Calculated properties

Q: What does DFT-r2SCAN give for Cd_Pd in Pd2Pt9Ti (P4/mmm, No. 123) (substitution level 1/4)?
A: The energy of substitution is -0.8 eV.

Q: What does DFT-PBEsol give for F8SiSr2 (C2/m, No. 12)?
A: The electron effective mass m* is 0.56 m₀.

Q: What does DFT-HSE06 give for BiSbSc2 (Pbcm, No. 57) (remark: doubtful: it includes the strain energy of another functional's geometry)?
A: The formation energy per atom is -1.0 eV per atom.

Q: What does r²SCAN+rVV10 give for a (10-10) slab of magnesium carbodiimide (R-3m, No. 166) (5.6 Å slab) (remark: doubtful: the cells may differ in a second way, such as a distortion that only some of them made, so their differences needn't come from the stated change)?
A: The ionization energy is 5.3 eV.

Q: What does r²SCAN+rVV10 give for the (100) surface of Cr2MnZnF8 (C2/m) (10.2 Å film) (remark: not the ground state; doubtful)?
A: The workfunction is 3.1 eV.

Q: What does PET-OMAD-S (machine-learned potential) give for C16Ca3Mg5 (Fmmm, No. 69)?
A: The formation energy per atom is 0.4 eV per atom.

Task: estimate the DFT-PBEsol result for Ca_Ti (site 5 of 6) in Magnéli phase O9Ti5 (substitution level 1/10).
Answer: density of states within about 0.4 eV of the Fermi energy 0.441 states/eV per atom, cell spin magnetic moment 0.000 μ_B and maximum spin magnetic moment on a single atom 0.000 μ_B

Task: estimate the r²SCAN+rVV10 result for W substituting for Sb (5-fold site) in stibnite Sb2S3 (Pnma) (1 in 16) (remark: doubtful).
Answer: maximum spin magnetic moment on a single atom 1.627 μ_B